First-principles data

HSE06 on r2SCAN geometries run on low-density non-crystalline InGaZnO4 (mass density 5.24 g/cm³), O atom (bonded to 2 Ga and 1 Zn; 2.28 Å from the defect) at interstitial H (charge -1; as a hydroxyl; nearest metals Zn at 2.4 Å, Ga at 2.6 Å, In at 2.6 Å, In at 2.7 Å and Ga at 2.9 Å) (remark: such values missed their lab check; a learned potential made the glass; metals trap two of the electrons, and in HSE06 such forms are almost never as stable as charge +1) finished: electric quadrupole coupling constant C_Q of the O-17 nucleus = 5.01 MHz